Simulation summary

PBE run on (11-20) InGaNAs surface (#156), 7.4 Å thin film finished: E_vac − E_VBM = 4.70 eV
MS2 run on (0001) Li3Ga2 surface (#166), 18.4 Å thin film finished: vacuum work function = 4.31 eV
PBE run on Te, (001) surface slab, approximately 10 Å thick, with Se on the outermost Te sites finished: mean nearest-neighbour distance = 2.788 Å, geometric thickness (center to center of the outermost atoms) = 5.576 Å, distance from a substituted site to the nearest host atom in the film = 2.788 Å
PBEsol run on ordered BiSbSe0.5Te2.5, neutral Te on the Sb site (next to 6 Te) in a sheet, 20-site supercell, all Δμ = 0 relative to the elemental phases finished: defect formation energy = 0.96 eV
PBE0@PBE run on anatase HfO2 (I41/amd), (100) surface, 7.9 Å film finished: E_vac − E_VBM = 8.33 eV
PBE run on (010) In2AlPAs2 surface (#8), 6.3 Å thin film finished: mean nearest-neighbour distance = 2.482 Å, geometric slab thickness excluding atomic radii = 4.826 Å, smallest interatomic separation = 2.333 Å
PBE run on CoCuRh4O8 (#216) (remark: doubtful: it includes the strain energy of another functional's geometry) finished: energy relative to the composition-weighted average of CuRh2O4 and CoRh2O4 in their Fd-3m forms = -6.502 meV per atom
PET-OMat-S+D3(BJ) (machine-learned potential) run on zinc-blende GaP (F-43m), (110) surface, 7.7 Å film finished: specific surface energy = 1.02 J/m² [experiment: surface energy 1.5 J/m² (single crystal, (110) face, indentation bend fracture)]
PBE run on MgCuSb (#119), -1.5% biaxial strain in the (001) plane finished: electronic density of states near the Fermi level (within about 0.4 eV) = 0.135 states/eV per atom
LDA run on Cs2O (#58), substitutional N on the O site, 1 of 8 replaced finished: total magnetization of the cell = 1 μ_B, largest local magnetic moment (spin contribution) = 0.839 μ_B
PBEsol run on Ag2GeS3 (Cmc21), (010) surface, 7.0 Å film (remark: doubtful: it includes the strain energy of another functional's geometry) finished: specific surface energy = 0.26 J/m²
PBE0@PBE run on InP, (110) surface slab, thickness: approx. 8 Å finished: electron affinity χ = 3.33 eV